Computed values

Formula  Case  Method  Remark  2D stress along the metal-oxygen chain axis (positive if tensile) [N/m]  2D stress along the halogen-bridged axis (positive if tensile) [N/m]
one-monolayer-thick NbOI2 nanosheet adopting the NbOI2 structure type  at -2% strain along the halogen-bridged axis with the other axis held, relaxed from a polar start  r2SCAN+rVV10  not checked against measurements  -0.06  -1.55